According to r²SCAN, monoclinic Y$_{2}$TaSbO$_{8}$ (P2, monoclinic) (remark: doubtful: it includes the strain energy of another functional's geometry) has an energy relative to the composition-weighted average of YTaO$_{4}$ and YSbO$_{4}$ in their P2/c forms of -0.991 meV per atom.